Simulation summary

At the DFT (r2SCAN) level, Y3LuSc2O9 in P3m1 shows a ΔH_f of -3.8 eV per atom.
At the rev-vdW-DF2 level, Rh2CoAl4 in P4/mmm shows a ΔH_f of -0.8 eV per atom.
According to SCAN+rVV10, Sc3PtGa5 in P-62m has a ΔH_f of -1.0 eV per atom.
According to DFT (r2SCAN), RhCo2Pt2 in C2/m has a ΔH_f of -0.1 eV per atom.
According to hybrid DFT (HSE06), Nb3Mo5 in Imm2 has a ΔH_f of -0.1 eV per atom.
According to vdW-DF-cx, HfZr4Zn in P4/mmm (remark: doubtful: it includes the strain energy of another functional's geometry) has a ΔH_f of -0.1 eV per atom.
According to rev-vdW-DF2, Hf3VS2Se6 in P3m1 has a ΔH_f of -1.2 eV per atom.
According to hybrid DFT (HSE06), MgCdCl2 in R-3m (remark: doubtful: it includes the strain energy of another functional's geometry) has a ΔH_f of -1.3 eV per atom.
According to MACE-MPA-0 (machine-learned potential), FeCo3 in P4/mmm has a ΔH_f of 0.0 eV per atom.
At the DFT (LDA) level, FeGaAl in I4mm (remark: doubtful: it includes the strain energy of another functional's geometry) shows a ΔH_f of -0.3 eV per atom.
At the DFT (PBEsol) level, RbHg4Bi3 in P4/mmm shows a ΔH_f of -0.1 eV per atom.
According to SevenNet-l3i5+D3(BJ) (machine-learned potential), NaMgScI6 in P312 has a ΔH_f of -1.5 eV per atom.
At the DFT (PBEsol) level, TiPtS3Se in Pm (remark: doubtful: it includes the strain energy of another functional's geometry) shows a ΔH_f of -0.8 eV per atom.
At the r2SCAN+D3(BJ) level, Sn2CdS3 in Cmmm (Cmmm ordering) shows a ΔH_f of -0.6 eV per atom.
According to PBEsol+D3(BJ), C5H4N2O2 in P2_1/m (remark: doubtful: it includes the strain energy of another functional's geometry) has a ΔH_f of -0.3 eV per atom.
According to rev-vdW-DF2, HfTiSe4 in C2/m has a ΔH_f of -1.2 eV per atom.